DFT results

- alpha-MgH$_{2}$ [P4$_{2}$/mnm]: HSE computed band gap 4.85 eV
- KNbO2 [P63/mmc]: r²SCAN ΔH$_{f}$ -2.33 eV per atom